Compound; Symmetry; Case; Method; Remark; Result
MgB9N; R-3m, No. 166; Al interstitial (Al_{i}); a hydrogen-like model (on r2SCAN's band mass); a hydrogen-like estimate; defect's donor level, below the conduction-band bottom 0.03 eV
Ag2InGaTe2Se2; C2, No. 5; F interstitial (F_{i}); r2SCAN+rVV10, against HSE06's band edges; -; "defect's donor level, below the conduction-band bottom 0.95 eV; defect's acceptor level, above the valence-band top 0.20 eV; defect's deepest level, from the nearer band edge 0.20 eV"
Ba5Ge2N6; C2/c, No. 15; Ge-site Rh (Rh_{Ge}); r2SCAN, against HSE06's band edges; -; "defect's donor level, below the conduction-band bottom 0.83 eV; defect's acceptor level, above the valence-band top 1.65 eV; defect's deepest level, from the nearer band edge 0.91 eV"
GaAlSbAs; R3m, No. 160; Ag interstitial (Ag_{i}); a hydrogen-like model (on r2SCAN's band mass); a hydrogen-like estimate; "defect's donor level, below the conduction-band bottom 0.01 eV; defect's deepest level, from the nearer band edge 0.01 eV"
BeP2; C2/c, No. 15; P-site Mn (Mn_{P}); r2SCAN, against HSE06's band edges; -; "defect's donor level, below the conduction-band bottom 0.90 eV; defect's deepest level, from the nearer band edge 0.65 eV"
Be2Sn2AsP3; C2, No. 5; C interstitial (C_{i}); r2SCAN, against HSE06's band edges; -; "defect's donor level, below the conduction-band bottom 0.73 eV; defect's deepest level, from the nearer band edge 0.73 eV"
zinc-blende InP; F-43m; Ti on In's site; r2SCAN, against HSE06's band edges; -; "defect's donor level, below the conduction-band bottom 0.45 eV; defect's deepest level, from the nearer band edge 0.45 eV"
HgCd2Se3; Cc, No. 9; Se-site Ge (Ge_{Se}); r2SCAN+rVV10, against HSE06's band edges; -; "defect's donor level, below the conduction-band bottom 0.14 eV; defect's acceptor level, above the valence-band top 0.80 eV; defect's deepest level, from the nearer band edge 0.14 eV; peak of the defect's emission 0.47 eV; defect's classical barrier to capture 0.26 eV"
Zr3SnO8; P-43m, No. 215; Br interstitial (Br_{i}); r2SCAN, against HSE06's band edges; -; defect's donor level, below the conduction-band bottom 3.03 eV
TbCuW2O8; P-1, No. 2; Cl interstitial (Cl_{i}); r2SCAN, against HSE06's band edges; 4f levels left out; "defect's donor level, below the conduction-band bottom 1.90 eV; defect's acceptor level, above the valence-band top 1.30 eV; defect's deepest level, from the nearer band edge 1.30 eV"
Sc2TiO5; Cmc21, No. 36; Ti-site Cu (Cu_{Ti}); r2SCAN, against HSE06's band edges; -; "defect's donor level, below the conduction-band bottom 4.28 eV; defect's acceptor level, above the valence-band top 1.41 eV; defect's deepest level, from the nearer band edge 2.41 eV"
W(N3)6; P-3, No. 147; S interstitial (S_{i}); r2SCAN+rVV10, against HSE06's band edges; -; "defect's donor level, below the conduction-band bottom 0.86 eV; defect's deepest level, from the nearer band edge 0.86 eV"
Mg3V2O8; Cmce; W on V's site; r2SCAN, against HSE06's band edges; -; "defect's donor level, below the conduction-band bottom 1.36 eV; defect's deepest level, from the nearer band edge 1.36 eV; peak of the defect's emission 2.65 eV; defect's classical barrier to capture 1.84 eV"
MgZnSeS; P3m1; Ge on Se's site; r2SCAN, against HSE06's band edges; -; "defect's donor level, below the conduction-band bottom 2.12 eV; defect's acceptor level, above the valence-band top 1.66 eV; defect's deepest level, from the nearer band edge 1.42 eV"
MgHg4Se5; I-4m2; interstitial Li; a hydrogen-like model (on r2SCAN+rVV10's band mass); a hydrogen-like estimate; "defect's donor level, below the conduction-band bottom 0.00 eV; defect's deepest level, from the nearer band edge 0.00 eV"
Mg3CdS4; P-43m; Cr on Mg's site; r2SCAN, against HSE06's band edges; -; "defect's donor level, below the conduction-band bottom 2.11 eV; depth of Cr's deepest level 1.66 eV; defect's acceptor level, above the valence-band top 3.26 eV"